Computed values

crystal, system, theory, remark, thermochemical reaction threshold ΔE(0 K) [eV]
dissociative ionization of gaseous MoOClBr into MoOCl + Br⁺ + 2 e⁻ by electron impact, -, PBE0-D3(BJ)//ωB97X-D3(BJ), not checked against measurements, 15.54
gas-phase dissociative electron attachment e⁻ + SiH2(SMe2) → SiH(SMe2) + H⁻, -, B2GP-PLYP-D3(BJ)//ωB97X-D3(BJ), not checked against measurements, 2.65
the gas-phase dissociative ionization e⁻ + FeO(OH)2 → FeO(OH)⁺ + OH + 2 e⁻, -, B2GP-PLYP-D3(BJ)//ωB97X-D3(BJ), not checked against measurements; spin-contaminated; an electronic state is unsure, 12.47
gas-phase ion-pair dissociation e⁻ + SiH2FCl → SiH2F⁺ + Cl⁻ + e⁻, -, ωB97M-V//ωB97X-D3(BJ), not checked against measurements, 9.32
dissociative ionization of gaseous TiH3 into TiH2 + H⁺ + 2 e⁻ by electron impact, -, PBE0-D3(BJ)//ωB97X-D3(BJ), not checked against measurements, 16.05
the gas-phase dissociative ionization e⁻ + ZrMe(OMe) → Zr(OMe) + CH3⁺ + 2 e⁻, -, CCSD(T)//ωB97X-D3(BJ), not checked against measurements; a ground state's spin is unsure, 12.42
the gas-phase dissociative electron attachment e⁻ + PbBr2 → PbBr + Br⁻, -, r2SCAN-D4//ωB97X-D3(BJ), not checked against measurements, -0.34
gas-phase ion-pair dissociation e⁻ + In(SiCl3)Cl2 → In(SiCl3)Cl⁺ + Cl⁻ + e⁻, -, r2SCAN-D4//ωB97X-D3(BJ), not checked against measurements, 7.31
reaction SnH(CH=CH2)(g) + e⁻ → SnH⁻(g) + C2H3(g), -, PBE0-D3(BJ)//ωB97X-D3(BJ), not checked against measurements, 1.45
dissociative ionization of gaseous SiHClI into SiClI + H⁺ + 2 e⁻ by electron impact, -, ωB97M-V//ωB97X-D3(BJ), not checked against measurements, 15.38
gas-phase ion-pair formation e⁻ + Ti(vinyl)Cl3 → Ti(vinyl)Cl2⁺ + Cl⁻ + e⁻, -, r2SCAN-D4//ωB97X-D3(BJ), not checked against measurements, 8.33
the gas-phase dissociative electron attachment e⁻ + ReF6 → ReF5 + F⁻, -, r2SCAN-D4//ωB97X-D3(BJ), not checked against measurements, 1.17
dissociative ionization of gaseous ZrCl3(OAc) into ZrCl2(OAc) + Cl⁺ + 2 e⁻ by electron impact, -, PBE0-D3(BJ)//ωB97X-D3(BJ), not checked against measurements, 17.65
the gas-phase ion-pair formation e⁻ + WOF → WF⁺ + O⁻ + e⁻, -, B2GP-PLYP-D3(BJ)//ωB97X-D3(BJ), not checked against measurements, 14.51
gas-phase dissociative ionization e⁻ + Ag(Me-amd) → Ag⁺ + Me-amd + 2 e⁻, "Me-amd: N,N'-dimethylacetamidinato", PBE0-D3(BJ)//ωB97X-D3(BJ), not checked against measurements, 9.38
process BaBr(g) + e⁻ → Ba(g) + Br⁺(g) + 2e⁻, -, PBE0-D3(BJ)//ωB97X-D3(BJ), not checked against measurements, 15.93
gas-phase dissociative ionization e⁻ + Rh(C5Me5)(CO)2 → Rh(C5Me5)(CO)⁺ + CO + 2 e⁻, -, PBE0-D3(BJ)//ωB97X-D3(BJ), not checked against measurements, 8.32
the gas-phase dissociative electron attachment e⁻ + SiMe2(NMe2)2 → SiMe(NMe2)2 + CH3⁻, -, B2GP-PLYP-D3(BJ)//ωB97X-D3(BJ), not checked against measurements, 3.88
IrO2F⁻ formation by electron attachment to gas-phase IrO2F2 with loss of a neutral fluorine atom, -, B2GP-PLYP-D3(BJ)//ωB97X-D3(BJ), not checked against measurements; spin-contaminated, -0.70
dissociative electron capture by gaseous MoSF2 to give MoF2 + S⁻, -, ωB97M-V//ωB97X-D3(BJ), not checked against measurements, 2.38
gas-phase dissociative ionization e⁻ + Hf(NMe2)3(OiPr) → Hf(NMe2)2(OiPr)⁺ + NMe2 + 2 e⁻, -, B2GP-PLYP-D3(BJ)//ωB97X-D3(BJ), not checked against measurements, 9.47
gas-phase dissociative electron attachment e⁻ + Si(OMe)2(OEt) → Si(OMe)(OEt) + OCH3⁻, -, r2SCAN-D4//ωB97X-D3(BJ), not checked against measurements, 1.51
gas-phase ion-pair dissociation e⁻ + YOCl → YO⁺ + Cl⁻ + e⁻, -, B2GP-PLYP-D3(BJ)//ωB97X-D3(BJ), not checked against measurements, 7.28
InCl2(AsH3)⁻ formation by electron attachment to gas-phase InCl3(AsH3) with loss of a neutral chlorine atom, -, B2GP-PLYP-D3(BJ)//ωB97X-D3(BJ), not checked against measurements, 0.72
the gas-phase dissociative electron attachment e⁻ + ZnEtPh → ZnPh + C2H5⁻, -, r2SCAN-D4//ωB97X-D3(BJ), not checked against measurements, 3.07
dissociative ionization of gaseous CoCl2(NH2) into CoCl(NH2) + Cl⁺ + 2 e⁻ by electron impact, -, r2SCAN-D4//ωB97X-D3(BJ), not checked against measurements; an electronic state is unsure, 15.89
gas-phase dissociative ionization e⁻ + Mg(iPr)Cl → Mg(iPr) + Cl⁺ + 2 e⁻, -, ωB97M-V//ωB97X-D3(BJ), not checked against measurements, 17.87
gas-phase dissociative ionization e⁻ + PdMe2 → PdMe⁺ + CH3 + 2 e⁻, -, B2GP-PLYP-D3(BJ)//ωB97X-D3(BJ), not checked against measurements, 10.12
gas-phase EI fragmentation pathway CF3CHFCF3 + e⁻ → [CF3CHF]⁺ + CF3 + 2e⁻, "parent molecule: 1,1,1,2,3,3,3-heptafluoropropane", r2SCAN-D4//ωB97X-D3(BJ), -, 13.33
"dissociative (e,2e) ionization of gas-phase CuCl(CO) to CO⁺ and neutral CuCl", -, ωB97M-V//ωB97X-D3(BJ), not checked against measurements, 15.81
gas-phase dissociative electron attachment e⁻ + Sc(OMe) → Sc + OCH3⁻, -, PBE0-D3(BJ)//ωB97X-D3(BJ), not checked against measurements, 3.00
"H⁻ formation from gaseous CF3CF2CH3 by electron-induced ion-pair dissociation, leaving a rearranged CF3CF2CH2⁺ fragment", "parent molecule: 1,1,1,2,2-pentafluoropropane", CCSD(T)//ωB97X-D3(BJ), not checked against measurements, 11.95